Calculated properties

A top Co atom (originally bonded to 5 Cl) carrying 2 C2H5 (the surface has 2 Cl fewer) on CoCl2 (10-14) (1.49 nm² surface cell) was studied in r2SCAN+rVV10 (remark: its electronic state is in doubt), where its Co Bader charge equals 0.98 e, its total ligand charge from Bader analysis equals -0.29 e, its displacement of the Co atom away from the surface equals 0.08 Å, its shortest surface bond of the Co atom equals 2.42 Å and its number of bonds anchoring the cobalt atom to the surface that remain equals 3.